First-principles data

compound; case; functional; remark; result
ScSe(100)/InGaSb₂(001) [zincblende (100)] contact; -; r²SCAN+rVV10 with HSE06 band edges; this method failed a lab check: a barrier's change between two metals on one substrate; "electron barrier -0.03 eV; hole barrier 0.15 eV"
interface between In₃Ni and amorphous Al₂O₃; -; r²SCAN with HSE06 band edges; "a learned potential made the glass; doubtful"; hole barrier 4.343 eV
Sn(100) on TiO2(001) (anatase structure); -; r²SCAN+rVV10; this method failed a lab check: a work of adhesion's change between two substrates; "work of separation 0.67 J/m²; work of adhesion (at most twice the metal's surface energy) 0.67 J/m²; contact angle 82 degrees"
Hg in Ru at 600 K; -; DFT-r2SCAN; -; "free energy of segregation to grain boundaries -0.907 eV; segregation energy at the deepest site -1.219 eV; volume added per dissolved atom 5.719 Å³"
Cd(0001) on ZrO2(001) (tetragonal zirconia structure); -; r²SCAN+rVV10 with HSE06 band edges; -; electron barrier 0.74 eV
Pnma Co2Si(001) on P63/mmc Ta2AlC(0001); -; r²SCAN+rVV10; -; "work of separation 4.94 J/m²; shortest distance across 2.30 Å; contact potential -0.44 eV"
AlAs(110) on GeSe(100); -; r²SCAN+rVV10; -; "work of separation 0.36 J/m²; shortest distance across 2.67 Å; interface dipole 0.31 eV"
Ni₂Si/β-Ga₂O₃(100); -; r²SCAN with HSE06 band edges; this method failed its lab check; "electron barrier 0.32 eV; hole barrier 3.87 eV"
ScPd/CdS(0001); -; r²SCAN with HSE06 band edges; this method failed its lab check; "electron barrier -0.51 eV; hole barrier 2.67 eV"
substitutional Sb on the Si site at the CoSi₂(001)/Si(001) interface, sevenfold structure; 1.69×10¹⁴ per cm²; DFT-r2SCAN; "a nearly equal site gives another shift; the contact is strongly strained; an idealized interface; this method failed its lab check"; energy relative to the main interface site (in place of Si, in the interior of CoSi2) 1.03 eV
PdSb₂(100) on trigonal La₂O₃(0001); -; r²SCAN+rVV10; -; "shortest distance across 2.07 Å; interface dipole 0.77 eV"
ScAl₃C₃(0001) on LaYO₃(110); -; r²SCAN+rVV10; -; "work of separation 1.91 J/m²; shortest distance across 2.02 Å; interface dipole 1.11 eV"
Fm-3m Cs2PbCl6(100) on P4/mbm KAlF4(001); -; r²SCAN+rVV10 with HSE06 band edges; -; "valence offset (film less substrate) 1.74 eV; conduction offset (film less substrate) -5.54 eV"
TiSi₂/BP(110); -; r²SCAN with HSE06 band edges; "this method failed a lab check: a barrier's change between two contacts on one III–V crystal; this method failed a lab check: a barrier's change between two nitrides or other such compounds on Si or Ge"; "electron barrier 1.16 eV; hole barrier 0.78 eV"
SrTiO₃/KTaO₃ on a (001) SrTiO₃ substrate; -; a dielectric-dependent hybrid + SOC; -; "hole barrier from the first layer into the second 0.529 eV; calculated first layer's gap 3.447 eV; calculated second layer's gap 3.854 eV"
Mo₂N(001) on CaO(100); -; r²SCAN+rVV10; this method failed a lab check: work of separation; work of separation 0.93 J/m²